Calculated properties

r2SCAN gives CuMg2WO6 [P21/c] a magnitude of the Cu spin magnetic moment with spin-orbit coupling of 0.63 Bohr magnetons.

r²SCAN+U gives the lead manganese plutonium oxide Pb$_{2}$MnPuO$_{6}$ [C2/m] a magnitude of the Mn spin magnetic moment with spin-orbit coupling of 3.35 Bohr magnetons and a magnitude of the Pu spin magnetic moment with spin-orbit coupling of 2.48 Bohr magnetons.

r²SCAN+rVV10 gives AgNpH$_{2}$Cl$_{8}$ [P$\bar{1}$] a magnitude of the Np spin magnetic moment with spin-orbit coupling of 2.02 Bohr magnetons.

r²SCAN+U predicts that CuIrAsO$_{6}$ [C2/c] has a magnitude of the Cu spin magnetic moment with spin-orbit coupling of 0.73 Bohr magnetons and a magnitude of the Ir spin magnetic moment with spin-orbit coupling of 0.60 Bohr magnetons.

r²SCAN+U predicts that MnTaO4 [C2/m] has a magnitude of the Mn spin magnetic moment with spin-orbit coupling of 3.25 Bohr magnetons.

r²SCAN+rVV10 gives antifluorite K2ReBr6 [Fm-3m] a magnitude of the Re spin magnetic moment with spin-orbit coupling of 1.91 Bohr magnetons.

r²SCAN+U predicts that the radium cerium vanadium oxide RaCe$_{2}$VO$_{5}$ [Immm] has a magnitude of the Ce spin magnetic moment with spin-orbit coupling of 0.90 Bohr magnetons and a magnitude of the V spin magnetic moment with spin-orbit coupling of 1.95 Bohr magnetons.

r2SCAN predicts that intermetallic WCoRu [Ima2] has a magnitude of the Co spin magnetic moment with spin-orbit coupling of 0.46 Bohr magnetons, a magnitude of the Ru spin magnetic moment with spin-orbit coupling of 0.15 Bohr magnetons and a total spin moment M$_{spin}$ with spin–orbit coupling (SOC) of 0.52 μB per formula unit.

r2SCAN gives intermetallic Fe$_{2}$Pt$_{3}$Au [P4/mmm] a magnitude of the Fe spin magnetic moment with spin-orbit coupling of 3.31 Bohr magnetons and a total spin moment M$_{spin}$ with spin–orbit coupling (SOC) of 7.33 μB per formula unit.

r2SCAN predicts that intermetallic Fe$_{4}$PdPt$_{5}$ [P4/mmm] has a magnitude of the Fe spin magnetic moment with spin-orbit coupling of 3.30 Bohr magnetons.

r²SCAN+rVV10 predicts that Tl4Ru2OCl10 [I4/mmm] has a magnitude of the Ru spin magnetic moment with spin-orbit coupling of 0.74 Bohr magnetons.

r2SCAN gives intermetallic CrPt$_{8}$ [I4/mmm] a magnitude of the Cr spin magnetic moment with spin-orbit coupling of 2.95 Bohr magnetons and a total spin moment M$_{spin}$ with spin–orbit coupling (SOC) of 3.10 μB per formula unit.

r²SCAN+U+rVV10 gives RbFe2I8 [C2/m] a magnitude of the Fe spin magnetic moment with spin-orbit coupling of 3.75 Bohr magnetons.

r2SCAN gives intermetallic HfTiMn [Imma] a magnitude of the Hf spin magnetic moment with spin-orbit coupling of 0.61 Bohr magnetons, a magnitude of the Ti spin magnetic moment with spin-orbit coupling of 0.76 Bohr magnetons, a magnitude of the Mn spin magnetic moment with spin-orbit coupling of 3.12 Bohr magnetons and a total spin moment M$_{spin}$ with spin–orbit coupling (SOC) of 1.02 μB per formula unit.

r²SCAN+rVV10 gives the rubidium cerium hafnium sulfide Rb$_{3}$Ce$_{3}$HfS$_{8}$ [R$\bar{3}$m] a magnitude of the Ce spin magnetic moment with spin-orbit coupling of 0.98 Bohr magnetons and a total spin moment M$_{spin}$ with spin–orbit coupling (SOC) of 0.99 μB per formula unit.

r²SCAN+U predicts that tetragonal Mg₃₀FeSnO₃₂ [P4/mmm, no. 123] has a magnitude of the Fe spin magnetic moment with spin-orbit coupling of 3.30 Bohr magnetons.

r2SCAN predicts that intermetallic Ti$_{3}$Mn$_{2}$Au [P4/mmm] has a magnitude of the Mn spin magnetic moment with spin-orbit coupling of 2.79 Bohr magnetons.

r²SCAN+rVV10 gives CmTeCl [P4/nmm] an abs(m$_{s}$) on Cm (SOC) of 6.64 Bohr magnetons and a total spin moment M$_{spin}$ with spin–orbit coupling (SOC) of 6.84 μB per formula unit.

r²SCAN+rVV10 predicts that monoclinic Rb₂BaUSe₄ [P2/m, no. 10] has a magnitude of the U spin magnetic moment with spin-orbit coupling of 1.89 Bohr magnetons and a total spin moment M$_{spin}$ with spin–orbit coupling (SOC) of 1.91 μB per formula unit.

r2SCAN gives Y6CmO12 [R-3] an abs(m$_{s}$) on Cm (SOC) of 4.29 Bohr magnetons and a total spin moment M$_{spin}$ with spin–orbit coupling (SOC) of 3.88 μB per formula unit.

r²SCAN+rVV10 gives Cs3YbBr6 [P42/m] a magnitude of the Yb spin magnetic moment with spin-orbit coupling of 0.74 Bohr magnetons.

r²SCAN+rVV10 predicts that Rb$_{2}$NbI$_{2}$Cl$_{4}$ [Fmmm] has a magnitude of the Nb spin magnetic moment with spin-orbit coupling of 0.61 Bohr magnetons.

r2SCAN gives BiCm$_{3}$Sn$_{4}$O$_{14}$ [R$\bar{3}$m] an abs(m$_{s}$) on Cm (SOC) of 6.17 Bohr magnetons and a total spin moment M$_{spin}$ with spin–orbit coupling (SOC) of 6.83 μB per formula unit.

r2SCAN predicts that the sodium nickel neptunium sulfide NaNiNpS$_{3}$ [Cmcm] has a magnitude of the Ni spin magnetic moment with spin-orbit coupling of 0.96 Bohr magnetons, a magnitude of the Np spin magnetic moment with spin-orbit coupling of 2.96 Bohr magnetons and a total spin moment M$_{spin}$ with spin–orbit coupling (SOC) of 1.88 μB per formula unit.

r2SCAN predicts that Cs$_{2}$CmF$_{6}$ [P$\bar{3}$m1] has an abs(m$_{s}$) on Cm (SOC) of 5.26 Bohr magnetons and a total spin moment M$_{spin}$ with spin–orbit coupling (SOC) of 5.80 μB per formula unit.

r²SCAN+U predicts that the barium tungsten fluoride Ba$_{2}$WF$_{8}$ [C2/m] has a magnitude of the W spin magnetic moment with spin-orbit coupling of 0.89 Bohr magnetons and a total spin moment M$_{spin}$ with spin–orbit coupling (SOC) of 1.96 μB per formula unit.

r²SCAN+U predicts that the tin molybdenum fluoride Sn$_{3}$MoF$_{9}$ [Cc] has a magnitude of the Mo spin magnetic moment with spin-orbit coupling of 1.76 Bohr magnetons and a total spin moment M$_{spin}$ with spin–orbit coupling (SOC) of 3.00 μB per formula unit.

r2SCAN predicts that CuTaO$_{3}$F [P$\bar{1}$] has a magnitude of the Cu spin magnetic moment with spin-orbit coupling of 0.70 Bohr magnetons.

r2SCAN gives intermetallic Rh$_{5}$Pd$_{2}$Pt$_{5}$ [C2/m] a magnitude of the Rh spin magnetic moment with spin-orbit coupling of 0.74 Bohr magnetons, a magnitude of the Pd spin magnetic moment with spin-orbit coupling of 0.35 Bohr magnetons and a total spin moment M$_{spin}$ with spin–orbit coupling (SOC) of 5.62 μB per formula unit.

r²SCAN+U gives the bismuth manganese osmium oxide BiMnOsO$_{6}$ [P4$_{2}$nm] a magnitude of the Mn spin magnetic moment with spin-orbit coupling of 4.06 Bohr magnetons, a magnitude of the Os spin magnetic moment with spin-orbit coupling of 0.43 Bohr magnetons and a total spin moment M$_{spin}$ with spin–orbit coupling (SOC) of 0.86 μB per formula unit.

r²SCAN+U gives the magnesium indium tungsten oxide MgIn$_{6}$WO$_{12}$ [P$\bar{1}$] a magnitude of the W spin magnetic moment with spin-orbit coupling of 0.92 Bohr magnetons.

r2SCAN gives intermetallic Pd$_{5}$Pt$_{2}$Au$_{2}$ [P$\bar{1}$] a magnitude of the Pd spin magnetic moment with spin-orbit coupling of 0.00 Bohr magnetons, a magnitude of the Pt spin magnetic moment with spin-orbit coupling of 0.00 Bohr magnetons and a total spin moment M$_{spin}$ with spin–orbit coupling (SOC) of 0.00 μB per formula unit.